{"compound": "Ba3SnTi2O9", "space_group": "P4/mmm", "system": "at 8 GPa", "method": "HSE06", "calculated band gap [eV]": 3.32}
{"compound": "C3 Si2", "space_group": "R3m", "method": "PBEsol", "calculated band gap [eV]": 0.20}
{"compound": "SnO", "system": "sheet", "method": "LDA", "calculated band gap [eV]": 2.85}
{"compound": "S1 Se1 V1", "space_group": "P-6m2", "system": "under biaxial strain of -1% in the (0001) plane", "method": "r2SCAN+rVV10", "calculated band gap [eV]": 0.00}
{"compound": "Mg2Nb", "space_group": "Fddd", "method": "LDA", "calculated band gap [eV]": 0.00, "expt.": "Mg2Nb (phase not stated): band gap 0 eV (a metal, no gap)"}
{"compound": "Ag3 Br2 I1", "space_group": "P-3m1", "method": "r²SCAN", "calculated band gap [eV]": 1.22}
{"compound": "NiAs-type IrSn", "system": "uniaxial strain ε = +4.5% along [1-100]", "method": "PBE", "calculated band gap [eV]": 0.00}
{"compound": "HfSSe", "space_group": "P3m1", "method": "HSE06", "calculated band gap [eV]": 1.25}